Computed values

formula; space group; method; magnetic moment per atom [μB per atom]
Mn1 Se1; Pm-3m, No. 221; PBE; 0.00
H6 Ni2 Sc1 V1; Amm2, No. 38; r²SCAN; 0.00